Compound	System	Theory	Remark	¹¹⁹Sn isotropic hyperfine parameter [MHz]	¹¹⁹Sn dipolar hyperfine coupling T (A∥ = a_iso + 2T) [MHz]
rutile tin dioxide	In_Sn-H_i pair, charge +1, spin 1/2, about C1 symmetry, nucleus: Sn with 6 O at 2.00 to 2.17 Å, 2.17 Å from the atom with the most spin	hybrid DFT (HSE06)	the isotropic part lacks core polarization	110	4.56